Computed values

| Formula | Space group | Case | Method | Remark | Result |
|---|---|---|---|---|---|
| Ba2CuWO6 | I4/mmm | - | r²SCAN+D3(BJ)-ATM | - | max. atomic spin moment m$_s$ 0.712 Bohr magnetons |
| RbCuMnTe$_2$ | F222 | - | PBEsol | - | max. atomic spin moment m$_s$ 4.075 Bohr magnetons |
| FeBi$_2$F$_8$ | C2/m | (010) surface plane, 7.3-Å-thick slab | r²SCAN | - | max. atomic spin moment m$_s$ 3.518 Bohr magnetons |
| InMnVF$_6$ | P312 | (11-20) surface plane, 11.0-Å-thick slab | HISS | - | max. atomic spin moment m$_s$ 4.463 Bohr magnetons |
| La$_3$TiAlS$_7$ | P6$_3$ | - | OFR2 | - | max. atomic spin moment m$_s$ 1.249 Bohr magnetons |
| VMo2NbSe8 | P-6m2 | - | rVV10 | - | max. atomic spin moment m$_s$ 0.936 Bohr magnetons |
| CsNdS2 | R-3m | (11-20) surface, 4.2 Å film | HLE17 | - | max. atomic spin moment m$_s$ 2.990 Bohr magnetons |
| CsVP$_2$S$_7$ | C2 | - | r²SCAN+D3(BJ) | - | max. atomic spin moment m$_s$ 1.805 Bohr magnetons |
| CaEuPBr | P2/m | - | HSE12 | - | max. atomic spin moment m$_s$ 6.723 Bohr magnetons |
| Cs$_2$NaMnH$_6$ | P-3m1 | - | AM05 | - | max. atomic spin moment m$_s$ 1.983 Bohr magnetons |
| MnBeSe2 | P-4m2 | - | HSE06 | - | max. atomic spin moment m$_s$ 4.496 Bohr magnetons |
| RbCeSe$_2$ | R-3m | - | r²SCAN+SOC | - | max. atomic spin moment m$_s$ 0.993 Bohr magnetons; maximum on-site orbital magnetic moment (absolute value) 0.197 Bohr magnetons |
| Rb$_2$RhF$_6$ | P-3m1 | (11-20) surface plane, 5.9-Å-thick slab | PBEsol | - | max. atomic spin moment m$_s$ 0.572 Bohr magnetons |
| LiTl2TiCl6 | R-3 | - | HSE06 | - | max. atomic spin moment m$_s$ 0.892 Bohr magnetons |
| Ho$_2$CN$_2$O$_2$ | P-3m1 | - | HISS | - | max. atomic spin moment m$_s$ 3.943 Bohr magnetons |
| NiGeO$_3$ | R-3 | (11-20) surface plane, 9.9-Å-thick slab | HSE03 | - | max. atomic spin moment m$_s$ 1.751 Bohr magnetons |
| Cu$_2$FeAlO$_4$ | P-3m1 | (11-20) surface plane, 4.2-Å-thick slab | PBEsol | - | max. atomic spin moment m$_s$ 2.894 Bohr magnetons |
| VSnPt$_2$Se$_8$ | C2/m | 2D slab, 2L | BEEF-vdW | - | max. atomic spin moment m$_s$ 1.171 Bohr magnetons |
| CuFeBr2I2 | C2 | - | r²SCAN | not the ground state | max. atomic spin moment m$_s$ 3.695 Bohr magnetons |
| MnSbS2Cl | Pnma | (010) surface, 7.5 Å film | PBEsol | not the ground state | max. atomic spin moment m$_s$ 4.237 Bohr magnetons |
| orthorhombic perovskite ScVO$_3$ | - | - | GAM | - | max. atomic spin moment m$_s$ 1.889 Bohr magnetons |
| BaSr3O4 | Pm-3m | P substituting for O (next to 6 Sr), 1 in 16 | PBEsol | doubtful: differences from other cells or methods may come from unequal k-meshes, smearings or other settings | max. atomic spin moment m$_s$ 0.509 Bohr magnetons |
| TiMnO4 | I-4m2 | - | PBEsol+SOC | - | max. atomic spin moment m$_s$ 2.702 Bohr magnetons; maximum on-site orbital magnetic moment (absolute value) 0.024 Bohr magnetons |
| NdY$_3$S$_6$ | P2$_1$/m | - | HISS | - | max. atomic spin moment m$_s$ 2.990 Bohr magnetons |